According to DFT-PBE, LaIrAl in P4/nmm has a formation energy of -0.78 eV per atom. According to DFT (r2SCAN), Sr3Cu4As4 in Immm has a formation energy of -0.70 eV per atom. According to r2SCAN+rVV10, GeC4F2 in C2/m (non-spin-polarized) has a formation energy of -0.88 eV per atom. According to DFT (r2SCAN), YbGaGe in P6_3/mmc has a formation energy of -0.67 eV per atom. At the r2SCAN+rVV10 level, RbNaTe in P63/mmc shows a formation energy of -1.16 eV per atom. At the r2SCAN+rVV10 level, Na3Mn4AgBi4 in I4mm shows a formation energy of -0.21 eV per atom. According to r2SCANh, tetragonal SrSnO3 in I4/mcm has a formation energy of -2.47 eV per atom. According to hybrid DFT (HSE06), MgBe2F6 in C2 has a formation energy of -3.45 eV per atom. According to DFT (r2SCAN), BeF2 in P6_3/mmc has a formation energy of -3.48 eV per atom. Experimentally, BeF2 (phase not stated) has a formation enthalpy of -1027 kJ/mol (298 K). At the r2SCAN+U level, V3Tc2F15 in P1 shows a formation energy of -2.79 eV per atom. According to DFT (r2SCAN), NaNb2O4 in Pnnm has a formation energy of -2.55 eV per atom. According to DFT (r2SCAN), Li2Cu(CN)3 in Cm has a formation energy of -0.13 eV per atom. According to DFT-PBEsol, Pb7Te6I2 in P-1 has a formation energy of -0.39 eV per atom. According to DFT (r2SCAN), Cs2RbKRu2O8 in P-3m1 has a formation energy of -1.47 eV per atom. According to r2SCAN+rVV10, Eu2GaO4 in I4/mmm has a formation energy of -2.96 eV per atom. At the DFT (r2SCAN) level, Li2GaVO4 in I-4m2 shows a formation energy of -2.32 eV per atom.